r²SCAN run on ZnAs (space group Pbca), (100) surface, ending in As over Zn finished: direction-averaged surface stress (tensile positive) = 0.9 N/m
r²SCAN run on Ca7Ge2NbN9 (space group P2_1/m, No. 11), Vac_N⁰, site 2e at 0.23 0.25 0.74, N-rich finished: formation energy = 2.0 eV
r²SCAN run on NbO (niobium(II) oxide) (space group Pm-3m, No. 221), dilute Co impurity (remark: it replaces Nb) finished: enthalpy of solution at saturation = 1.54 eV, volume difference relative to the pure host = -3.5 Å³ per solute atom, magnetic moment of the solute atom = 1.9 Bohr magnetons
HSE run on bixbyite indium sesquioxide, Ga_In–F_i (remark: Ga_In–F_i can rearrange into a lower defect; F_i can rearrange into a lower defect) finished: pairing energy for Ga_In⁰ + F_i⁰ ⇌ (Ga_In-F_i)⁰ (positive = bound) = 0.37 eV, pairing energy for Ga_In⁰ + F_i⁻ ⇌ (Ga_In-F_i)⁻ (positive = bound) = 0.16 eV
r²SCAN with HSE06 band edges run on ordered In0.5Al0.5P (space group P-4m2, No. 115), Vac_In finished: emission bandwidth at room temperature for electron capture by a center of charge -1 = 0.29 eV
r²SCAN run on Fe7Ca2O11 (space group C2/m, No. 12), (11-1) face, top layer FeO, then Fe3O3, from the bulk band edges finished: E_vac − E_VBM = 4.3 eV
HSE run on 1:2 ordered perovskite barium magnesium niobium oxide, (10-10) face, top layer half a layer of BaMgO, then 2 O, from the bulk band edges finished: E_vac − E_VBM = 5.6 eV
r²SCAN run on Ni5Co (space group P4/mmm, No. 123), (001) face, top layer Ni, then Ni, Ni, Ni and Co and, on the other side, top layer Ni, then Co finished: average surface energy = 2.53 J m-2, tensile surface stress averaged over both faces and all in-plane directions = 1.5 N/m
r²SCAN with HSE06 band edges run on Li2Ti6O13 (lithium hexatitanate) (space group C2/m, No. 12), Li_i, in the growth that favours it most (remark: further charges may be stable) finished: formation energy at the VBM for charge state +1 = -3.32 eV
r²SCAN run on monoclinic HfO2 (space group P21/c), Ca on Hf's site next to In on Hf's site (remark: the host may rearrange around Ca_Hf–In_Hf(-1)) finished: metastable (-/2-) defect level above the top of the valence band = 1.13 eV
r²SCAN run on Ni3S2 (space group R32), (01-12) surface, ending in half a plane of S over Ni finished: out-of-plane displacement of outer sulfur atoms (positive away from the slab centre) = -0.05 angstrom
r²SCAN with HSE06 band edges run on InAl3As4 (space group P-43m), interstitial Al (remark: further charges may be stable) finished: ZPL energy for electron capture by the +2 charge state = 1.09 eV, relaxation energy for electron capture in charge state +2 = 0.37 eV, photoluminescence peak energy for radiative recombination of a conduction-band electron with the defect in charge state +2 = 0.72 eV, emission bandwidth at room temperature for electron capture by a center of charge +2 = 0.33 eV
HSE run on SnBeCu2Se4 (space group I-4, No. 82), (102) face, top layer 2 Se, then Cu2BeSnSe, from the bulk band edges finished: E_vac − E_VBM = 5.8 eV
r²SCAN run on V2AlO4 (space group I4_1/amd, No. 141), (101) face, top layer Al, then 4 O finished: vacuum work function = 3.8 eV
r²SCAN+rVV10 with HSE06 band edges run on NbAu3Te4 (space group P-43m, No. 215), Ba_Au finished: zero-phonon transition energy for hole capture by the q = 0 defect = 0.96 eV, lattice relaxation energy for hole capture by the 0 charge state = 0.09 eV, luminescence band maximum for radiative capture of a hole by the defect with charge 0 = 0.87 eV, emission linewidth at room temperature for hole capture by the 0 charge state = 0.16 eV
r²SCAN run on w-aluminium nitride finished: E_f = -1.6 eV per atom; vs observed: formation enthalpy -76.1 kcal/mol (298 K, dissociation pressure)
r²SCAN with HSE06 band edges run on GaAlP2 (space group P-4m2), P vacancy (remark: further charges may be stable) finished: zero-phonon transition energy for hole capture by the q = 0 defect = 1.47 eV, lattice relaxation energy for hole capture by the 0 charge state = 0.41 eV, ⟨ħω⟩ (h⁺ capture, initial q = 0) = 26 meV, lower-bound Huang-Rhys factor for capture of a hole by the defect with charge 0 = 16.2, crossing-point barrier for nonradiative multiphonon hole capture by the center in charge state 0 = 0.68 eV, luminescence band maximum for radiative capture of a hole by the defect with charge 0 = 1.06 eV
HSE run on zircon-type hafnium orthosilicate, Al_Si–N_O (remark: the host may rearrange around Al_Si–N_O(+2)) finished: metastable (2+/+) defect level above the top of the valence band = 2.90 eV, metastable (2+/+) defect level below the bottom of the conduction band = 4.34 eV
r²SCAN with HSE06 band edges run on AlZn2CuSe4 (space group I-42m, No. 121), Co_Zn finished: (0/-) defect level above the top of the valence band = 1.95 eV, (0/-) defect level below the bottom of the conduction band = 0.29 eV
r²SCAN run on Heusler SnZrCo2, (110) face, top layer SnZrCo2, then SnZrCo2 finished: surface energy per unit area = 1.9 J m-2
r²SCAN run on anti-ThCr2Si2-type BiGd2O2, (101) face, top layer Gd, then O finished: vacuum work function = 2.0 eV
r²SCAN run on Sn3Zr5S (space group P6_3/mcm, No. 193), (0001) face, top layer half a layer of Zr2S, then Zr3Sn3 finished: out-of-plane displacement of outer zirconium atoms (positive away from the slab centre) = -0.24 angstrom, out-of-plane displacement of outer sulfur atoms (positive away from the slab centre) = 0.03 angstrom
r²SCAN+rVV10 with HSE06 band edges run on NiAs-type MgTe (space group P63/mmc) finished: p-type limit of E_F − E_V = -0.37 eV, n-type Fermi-level limit below the conduction band edge = -0.55 eV
r²SCAN run on NbSrF7 (space group P2_1/m, No. 11), Vac_F⁰, site 2e at 0.17 0.25 0.95, F-rich finished: formation energy = 4.7 eV
HSE run on brannerite-type copper(II) metavanadate (space group C2/m, No. 12), (010) face, top layer CuV2O6, then CuV2O6, from the bulk band edges finished: E_vac − E_VBM = 8.2 eV
r²SCAN run on GaMnNi2 (space group I4/mmm, No. 139), (101) face, top layer Mn, then Ni finished: vacuum work function = 3.8 eV
HSE run on triclinic disilver dimolybdate, (010) face, top layer 2 O, then O, from the bulk band edges finished: electron affinity (EA) = 3.8 eV
HSE run on MgCsH3 (space group R-3m, No. 166), Mg_i (remark: further charges may be stable) finished: (2+/+) defect level above the top of the valence band = 2.65 eV, (2+/+) defect level below the bottom of the conduction band = 1.02 eV, (+/0) defect level above the top of the valence band = 2.84 eV, (+/0) defect level below the bottom of the conduction band = 0.84 eV
r²SCAN+rVV10 with HSE06 band edges run on Nb2Cs5S4Cl9 (space group Immm, No. 71) (remark: only lower bounds) finished: p-type limit of E_F − E_V = -0.51 eV, n-type Fermi-level limit below the conduction band edge = 1.22 eV
r²SCAN with HSE06 band edges run on Al3CuAs2Se2 (space group P-4m2, No. 115), Mg_Cu finished: (+/0) defect level above the top of the valence band = 1.98 eV, (+/0) defect level below the bottom of the conduction band = 0.05 eV
r²SCAN run on CaIr3Si7 (space group R-3c), (10-11) surface, ending in Si over IrSi finished: average surface energy = 1.68 J m-2, tensile surface stress averaged over both faces and all in-plane directions = 0.6 N/m
r²SCAN run on CuGa3As2Se2 (space group P-4m2) finished: E_hull = 9 meV atom⁻¹, E_coh per atom = 3.41 eV per atom, mass density = 5.40 g/cc